Simulation summary

At the r2SCAN meta-GGA level, RaGa₂H₆ [R3m, No. 160] (remark: doubtful) shows an electron effective mass of 0.48 m_e.